compound, space group, theory, remark, formation enthalpy [eV/atom]
Zr4AuZn3, "P4/mmm, no. 123", BLYP, doubtful: it includes the strain energy of another functional's geometry, -0.3